First-principles data

| Compound | Case | Functional | Remark | Result |
|---|---|---|---|---|
| freestanding Hf0.5Zr0.5O2 membrane with (112) faces and 8 cation layers, derived from the tetragonal P42/nmc polymorph | indexing cell: 3.6 × 3.6 × 5.2 Å, cation order: alternating Hf/Zr planes, HCl coverage: 3 per 37 Å² cell on each face | r²SCAN+rVV10 | not checked against measurements; it may have no barrier to the lower form; sensitive to the arrangement of H; only metastable | mean cation Bader charge in cation layer 1 (counted from the face with the higher vacuum level) 2.64 e; mean cation Bader charge in cation layer 2 (counted from the face with the higher vacuum level) 2.65 e; mean cation Bader charge in cation layer 3 (counted from the face with the higher vacuum level) 2.70 e; mean cation Bader charge in cation layer 4 (counted from the face with the higher vacuum level) 2.67 e; mean cation Bader charge in cation layer 5 (counted from the face with the higher vacuum level) 2.69 e; mean cation Bader charge in cation layer 6 (counted from the face with the higher vacuum level) 2.67 e |
| unsupported AlN(110) film (NaCl structure, Fm-3m, 10 cation layers) | 2 adsorbed H2O per face in a 2×2 cell (46 Å²) | r²SCAN+rVV10 | not checked against measurements | mean cation Bader charge in cation layer 1 (counted from the surface, mean of both faces) 2.42 e; mean cation Bader charge in cation layer 2 (counted from the surface, mean of both faces) 2.47 e; mean cation Bader charge in cation layer 3 (counted from the surface, mean of both faces) 2.47 e; mean cation Bader charge in cation layer 4 (counted from the surface, mean of both faces) 2.47 e; mean cation Bader charge in cation layer 5 (counted from the surface, mean of both faces) 2.47 e |